DFT results

compound; space group; system; method; remark; result
cubic ordered Zr0.5Hf0.5Zn2; F-43m, No. 216; -; DFT-LDA; -; density of states within about 0.2 eV of the Fermi energy 1.168 states/eV per atom
monoclinic Ga3AlN3Sb; Cm, No. 8; same cell size and shape as In3AlN3Sb; DFT-LDA; -; density of states within about 0.2 eV of the Fermi energy 0.096 states/eV per atom
hexagonal Y-Ni-Zn-Al compound Y3NiZn2Al3; P-62m, No. 189; -; GGA-PBEsol; -; density of states within about 0.2 eV of the Fermi energy 0.685 states/eV per atom
cubic Pt-Fe compound PtFe2; Fm-3m, No. 225; -; HSE12s; -; "density of states within about 0.2 eV of the Fermi energy 0.210 states/eV per atom; DOS spin polarization near EF 23.61 %; highest spin magnetic moment among all atomic sites 3.901 μB"
hexagonal Sc-Ti-Zn compound Sc2TiZn6; P6/mmm, No. 191; -; r²SCAN; -; "density of states within about 0.2 eV of the Fermi energy 0.517 states/eV per atom; DOS spin polarization near EF 8.18 %; highest spin magnetic moment among all atomic sites 0.927 μB"
tetragonal MnNiSe2 (manganese nickel selenide); P-4m2, No. 115; -; SCAN+rVV10; doubtful: it relaxed to a cell whose proportions differ from the given one's by over 8%; "density of states within about 0.2 eV of the Fermi energy 0.546 states/eV per atom; mean magnitude of the group velocity on the Fermi surface 3.248 10⁵ m/s; DOS spin polarization near EF 100 %; highest spin magnetic moment among all atomic sites 3.865 μB"
orthorhombic HfV3CN2; Imm2, No. 44; -; HSE03+SOC; -; density of states within about 0.2 eV of the Fermi energy 0.498 states/eV per atom
orthorhombic PtNO2F6; Cmmm, No. 65; pressure: 2 GPa; rVV10; -; "density of states within about 0.2 eV of the Fermi energy 0.645 states/eV per atom; DOS spin polarization near EF -74.80 %; highest spin magnetic moment among all atomic sites 0.399 μB"
alpha-elemental tin; -; -; TASK; -; density of states within about 0.2 eV of the Fermi energy 0.012 states/eV per atom
tetragonal NbPtSi (niobium platinum silicide); P4/nmm, No. 129; -; GGA-PBEsol; -; "density of states within about 0.2 eV of the Fermi energy 0.500 states/eV per atom; polycrystalline shear modulus in the Voigt-Reuss-Hill approximation 98.48 GPa; isotropic Young's modulus in the Voigt–Reuss–Hill (VRH) scheme 258.4 GPa; elastic stiffness constant C11 311.2 GPa; elastic stiffness constant C12 219.1 GPa; elastic stiffness constant C13 147.4 GPa"
W; Cccm; -; rev-vdW-DF2; -; density of states within about 0.2 eV of the Fermi energy 0.986 states/eV per atom
cubic ordered W0.75Mo0.25; Pm-3n, No. 223; -; OFR2; -; density of states within about 0.2 eV of the Fermi energy 0.339 states/eV per atom
tetragonal Co-Pt-Ni compound Co2PtNi; I4/mmm, No. 139; -1% (100) biaxial strain; HSE; -; "density of states within about 0.2 eV of the Fermi energy 0.448 states/eV per atom; DOS spin polarization near EF -55.33 %; highest spin magnetic moment among all atomic sites 2.295 μB; ΔE vs. the undeformed cell 1.223 meV per atom; mean in-plane stress σ∥ (positive = tensile) -1.408 GPa"
tetragonal Zr-Ti-Ru compound ZrTiRu; I4mm, No. 107; -; SOGGA; -; "density of states within about 0.2 eV of the Fermi energy 0.915 states/eV per atom; mean magnitude of the group velocity on the Fermi surface 3.084 10⁵ m/s"
monoclinic ZrSeTe; C2/m, No. 12; -1.6% [100] uniaxial strain; DFT-LDA; -; density of states within about 0.2 eV of the Fermi energy 0.161 states/eV per atom
rhombohedral ordered NaGaS0.5Se1.5; R3m, No. 160; -; BEEF-vdW; -; density of states within about 0.2 eV of the Fermi energy 1.094 states/eV per atom
orthorhombic Ca-Au-Ag compound CaAuAg; Imma, No. 74; same cell size and shape as CaRhAg; r2SCAN+rVV10; -; density of states within about 0.2 eV of the Fermi energy 0.532 states/eV per atom
orthorhombic Si2CGe; Pmn2_1, No. 31; -1.2% [010] uniaxial strain; GFN1-xTB (tight binding); -; "density of states within about 0.2 eV of the Fermi energy 0.067 states/eV per atom; ΔE vs. the undeformed cell 1.282 meV per atom; stress along the uniaxial loading direction (positive for tension) -2.269 GPa"
orthorhombic Y-Ni-Sn compound Y2Ni2Sn; Immm, No. 71; -; WC; -; density of states within about 0.2 eV of the Fermi energy 0.750 states/eV per atom
rhombohedral AlB3N3As; R3m, No. 160; -; AM05; -; density of states within about 0.2 eV of the Fermi energy 0.110 states/eV per atom
SrPdSb; P-6m2; +3% uniaxial strain along [1-100], other dimensions held; r2SCAN-L; -; "density of states within about 0.2 eV of the Fermi energy 0.549 states/eV per atom; mean magnitude of the group velocity on the Fermi surface 5.561 10⁵ m/s; stress along the uniaxial loading direction (positive for tension) 3.420 GPa"
rhombohedral Zn-Al compound Zn3Al; R-3m, No. 166; -; HSE12s; doubtful; "density of states within about 0.2 eV of the Fermi energy 0.265 states/eV per atom; mean magnitude of the group velocity on the Fermi surface 11.45 10⁵ m/s"
hexagonal Nb4AuC2S; P-6m2, No. 187; -; DFT-LDA; -; density of states within about 0.2 eV of the Fermi energy 0.382 states/eV per atom
rhombohedral Ga2Al2BSb5; R3m, No. 160; -; LAK; -; density of states within about 0.2 eV of the Fermi energy 0.028 states/eV per atom
trigonal ordered ZrS0.5Se0.5Te; P3m1, No. 156; -; r2SCAN+rVV10; -; "density of states within about 0.2 eV of the Fermi energy 0.117 states/eV per atom; polycrystalline shear modulus in the Voigt-Reuss-Hill approximation 20.27 GPa; isotropic Young's modulus in the Voigt–Reuss–Hill (VRH) scheme 49.78 GPa; elastic stiffness constant C11 96.76 GPa; elastic stiffness constant C12 22.41 GPa; elastic stiffness constant C13 10.30 GPa"
orthorhombic Ta-W-Co compound Ta3WCo2; Fmm2, No. 42; -0.75% (001) biaxial strain; HSE; -; "density of states within about 0.2 eV of the Fermi energy 0.619 states/eV per atom; ΔE vs. the undeformed cell 1.669 meV per atom; mean in-plane stress σ∥ (positive = tensile) -2.402 GPa"
monoclinic CoPtSe4 (cobalt platinum selenide); P2/m, No. 10; -1.5% [010] uniaxial strain; GGA-PBEsol; -; density of states within about 0.2 eV of the Fermi energy 0.366 states/eV per atom
Sc2HfVO; P4/mmm; on the lattice of Sc2HfNbO; GGA-PBEsol; -; "density of states within about 0.2 eV of the Fermi energy 0.927 states/eV per atom; DOS spin polarization near EF -16.88 %; highest spin magnetic moment among all atomic sites 1.450 μB"
tetragonal Ti-Ir-Ag compound Ti2IrAg; P4/mmm, No. 123; same cell size and shape as Sc2IrAg; rMS-RPBEl; -; "density of states within about 0.2 eV of the Fermi energy 1.012 states/eV per atom; mean magnitude of the group velocity on the Fermi surface 2.384 10⁵ m/s"
MgIr2Sn2; P-3m1; -; r2SCAN+rVV10; -; density of states within about 0.2 eV of the Fermi energy 0.376 states/eV per atom
orthorhombic Au-Pd compound AuPd; Pmmn, No. 59; same cell size and shape as AuCu; HSE12s; doubtful: it relaxed to a cell whose proportions differ from the given one's by over 8%; "density of states within about 0.2 eV of the Fermi energy 0.349 states/eV per atom; mean magnitude of the group velocity on the Fermi surface 7.095 10⁵ m/s"
trigonal Ti2Zr3WC3 (titanium zirconium tungsten carbide); P3m1, No. 156; same cell size and shape as Ti2Ta3WC3; DFT-LDA; -; density of states within about 0.2 eV of the Fermi energy 0.853 states/eV per atom